At the r2SCAN+rVV10 level, NiIrBi6 (space group C2/m) shows an electric field gradient V_zz at Ni of 0.96 ×10²¹ V/m², an asymmetry parameter η of the Ni EFG tensor of 0.89, an unsigned quadrupole coupling constant (QCC) of Ni of 3.77 MHz and a position of the highest-frequency peak in the nickel NQR spectrum of 2.12 MHz. At the DFT-r2SCAN level, La2WC2 (space group P42/mnm) shows a Fermi-level DOS including spin-orbit effects of 0.59 per eV per atom and an atomization energy per atom with SOC of 6.37 eV per atom. According to r2SCAN+U shifted to the HSE06 gap, CsNiGaF6 (space group P312) has a photon energy hν at the 1 per micron onset of direct absorption of 6.59 eV, a calculated onset energy in excess of the band gap E_g of 0.12 eV, a photon energy hν at the 10 per micron onset of direct absorption of 8.18 eV, a direct absorption coefficient at 589 nm of 0.00 per μm and an ideal PCE at 0.5 μm absorber thickness (direct transitions only) of 0.0 %. According to DFT-r2SCAN, La2SnSi2 (space group P4/mbm) has an average interband ε₂ between 800 and 2500 nm of 37. According to DFT-r2SCAN, NaCaBeF5 (space group C2/c) has a shortest Be–F bond length of 1.56 Å, a shortest Ca–F bond length of 2.17 Å and a shortest Na–F bond length of 2.17 Å. At the DFT-r2SCAN level, LuScO3 (space group P63cm) shows a Lu 5d electron count per atom (filled states) of 1.2, an occupied Lu 5d band center relative to the valence band maximum of -2.56 eV, a Lu 4f electron count per atom (filled states) of 14, an occupied Lu 4f band center relative to the valence band maximum of -1.61 eV, a Sc 3d electron count per atom (filled states) of 1.2 and an occupied Sc 3d band center relative to the valence band maximum of -2.98 eV. According to DFT-r2SCAN, LaCuZn (space group P-62m) has a Zn 3d electron count per atom (filled states) of 10 and a zinc 3d band centre (filled states only, Fermi level at zero) of -7.20 eV. At the DFT-r2SCAN level, Y2Au4Al3 (space group Cmce) shows a Fermi-level DOS including spin-orbit effects of 0.34 per eV per atom. At the GW (G0W0@r2SCAN) level, zinc-blende GaAs (space group F-43m) shows a calculated direct gap E_g^dir of 1.45 eV, a quasiparticle weight at the valence band maximum of 0.78, a renormalisation factor Z at the conduction-band minimum of 0.79, a calculated SOC-corrected band gap of 1.35 eV and a calculated min. direct gap (incl. SOC) of 1.35 eV. In experiments on GaAs (F-43m), the band gap is 1.4 eV (zincblende) and the band gap is 1.42 eV (298 K, direct). At the DFT-r2SCAN level, Y3AgGa (space group Cmcm) shows a shortest Y–Ag bond length of 3.10 Å and a shortest Y–Ga bond length of 3.11 Å. At the DFT-r2SCAN level, Ir2PdSn4 (space group R-3m) shows an optical reflectivity R at 450 nm of 51 %, an optical reflectivity R at 550 nm of 49 %, an optical reflectivity R at 633 nm of 52 % and an optical reflectivity R at 650 nm of 53 %. At the DFT-r2SCAN level, ordered W0.5Mo0.5C (space group Pmm2) shows a Fermi-level DOS projected onto W 5d orbitals (per eV per W atom) of 0.25, a Fermi-level DOS projected onto Mo 4d orbitals (per eV per Mo atom) of 0.24 and a Fermi-level DOS projected onto C 2p orbitals (per eV per C atom) of 0.078.